hybrid DFT (HSE06) predicts that substitutional Te on the Bi site (Te_Bi) (site 1 of 2) in CaBiO3 (space group R3, rhombohedral) (1 out of 6) has a calculated widest band gap in the vicinity of the Fermi level of 1.185 eV, a calculated gap between the highest occupied and lowest unoccupied levels of 0.879 eV, a net spin magnetic moment per cell of 1 μ_B and a largest on-site spin moment of 0.183 μ_B.